Simulation summary

With r2SCAN+rVV10 with HSE06 band edges, we obtain for BaO2(001) (I4/mmm) contacted by C(0001) (P6_3/mmc), lattice match 2 (remark: this method failed a lab check: a barrier's change between two metals on one substrate) an n-type SBH of 2.61 eV and a p-type SBH of 1.25 eV.

Calculations on RbTbSe2(0001) (R-3m) contacted by AcH2(111) (Fm-3m) with r2SCAN+rVV10 with HSE06 band edges (remark: this method failed a lab check: a barrier's change between two metals on one substrate; 4f levels left out) yield an n-type SBH of 1.48 eV and a p-type SBH of 1.06 eV.

With r2SCAN+rVV10 with HSE06 band edges, we obtain for WSe2(0001) (P6_3/mmc) contacted by LaMg2(111) (Fd-3m) (remark: this method failed a lab check: a barrier's change between two metals on one substrate) an n-type SBH of 0.435 eV and a p-type SBH of 0.980 eV.

Calculations on P63/mmc Mg(0001) on Fd-3m Ge(111) with r2SCAN+rVV10 with HSE06 band edges (remark: this method failed a lab check: a barrier's change between two metals on one substrate) yield an n-type SBH of 0.493 eV and a p-type SBH of 0.178 eV.

Calculations on R-3m Pt2Te3(0001) on Pnma GdAlO3(110) with r2SCAN+rVV10 with HSE06 band edges (remark: this method failed a lab check: a barrier's change between two metals on one substrate; 4f levels left out) yield an n-type SBH of 3.86 eV and a p-type SBH of 2.98 eV.

Calculations on P63/mmc Tb(0001) on P-4m2 InGaSb2(112) [zincblende (110)] with r2SCAN+rVV10 with HSE06 band edges (remark: this method failed a lab check: a barrier's change between two metals on one substrate; 4f levels left out) yield an n-type SBH of -0.132 eV and a p-type SBH of 0.244 eV.

With r2SCAN+rVV10 with HSE06 band edges, we obtain for P6/mmm SrPd5(10-10) on R-3m KLaS2(0001) (remark: this method failed a lab check: a barrier's change between two metals on one substrate) an n-type SBH of 3.08 eV and a p-type SBH of 0.369 eV.

Calculations on Rb2Se(110) (Fm-3m) contacted by NiAl(110) (Pm-3m) with r2SCAN+rVV10 with HSE06 band edges (remark: this method failed a lab check: a barrier's change between two metals on one substrate) yield an n-type SBH of 0.933 eV and a p-type SBH of 1.70 eV.